DFT results

According to LAK on r2SCAN geometries, an O atom (bonded to 2 Ga and 1 Zn; 2.94 Å from the defect) at an O vacancy (charge 0; the missing O was bonded to 1 In, 1 Ga and 2 Zn; nearest metals In at 1.6 Å, Zn at 1.8 Å, Ga at 2.3 Å, Zn at 2.8 Å and Ga at 3.4 Å) in amorphous InGaZnO4 (cooled at 270 K/ps) (remark: such values missed their lab check; a learned potential made the glass) has a C_Q (e²qQ/h) of ¹⁷O of 5.05 MHz.
According to HSE06 on r2SCAN+rVV10 geometries, antipolar o-Hf0.5Zr0.5O2 (Pbca) with 6.25% Gd cation substitution compensated by 1.56% vacancies on the O sublattice (clamped to the polar phase's (111) plane at -2% biaxial strain, in its own lowest orientation, one quasi-random Hf15Zr15Gd2O63 cell) (remark: not checked against measurements) has an energy above the polar Pca2_1 film of -5.1 meV per formula unit.